Simulation summary

amorphous WO3 with an OH density of 4.1 nm⁻², as a model of native W oxide, reaction MoCl5 → MoCl4* + Cl* at a full inhibitor layer of butylphosphonic acid (bound by BuPO3H2 + OH* → PC4H10O3* + H2O; 1.4 per nm²), 10 Pa gas pressure, 1.46 nm² cell by transition-state theory on HSE06-D3(BJ)//r2SCAN+rVV10 (remark: not checked against measurements; from a constrained structure, not a true saddle; one patch of a glass that a learned potential made; with estimated vibrations) -> common logarithm of the forward reaction rate coefficient (per second, from the adsorbed state) at 400 °C 9.4
a-HfO2 (6.7 OH/nm²), reaction Hf(MeCp)2Me2 → Hf(MeCp)2Me* + Me* (Hf(MeCp)2Me2 = dimethylbis(methylcyclopentadienyl)hafnium), 10 Pa gas pressure, 1.19 nm² cell by transition-state theory on HSE06-D3(BJ)//r2SCAN+rVV10 (remark: r2SCAN+rVV10 missed its lab check on sticking probabilities; a lower path may exist; crowded by its periodic images; one patch of a glass that a learned potential made; other bonds change too; with estimated vibrations) -> common logarithm of the forward reaction rate coefficient (per second, from the adsorbed state) at 250 °C -3.3
clean (110) surface of tungsten, reaction HfCp(NMe2)3 → Hf(C5H5)(NMe2)2* + NMe2* (HfCp(NMe2)3 = (cyclopentadienyl)tris(dimethylamido)hafnium) at a full inhibitor layer of bis(dimethylamino)dimethylsilane (bound by SiMe2(NMe2)2 → SiC4H12N* + C2H6N*; 1.3 per nm²), 10 Pa gas pressure, 1.48 nm² cell by transition-state theory on rev-vdW-DF2//r2SCAN+rVV10 (remark: not checked against measurements; an unconfirmed saddle; the inhibitors move aside, over an unknown barrier; with estimated vibrations) -> common logarithm of the forward reaction rate coefficient (per second, from the adsorbed state) at 250 °C -19.0
clean (0001) surface of ruthenium, reaction [C5H14NSi]* + RuCp2 → C5H5* + [C5H14NSi]Ru(C5H5)* (RuCp2 = bis(cyclopentadienyl)ruthenium) at a full inhibitor layer of (dimethylamino)trimethylsilane (bound by SiMe3(NMe2) → SiC5H14N* + ½ H2; 1.9 per nm²), 10 Pa gas pressure, 1.57 nm² cell by transition-state theory on optB88-vdW//r2SCAN+rVV10 (remark: not checked against measurements; from a constrained structure, not a true saddle; with estimated vibrations) -> common logarithm of the forward reaction rate coefficient (per second, from the adsorbed state) at 250 °C -16.2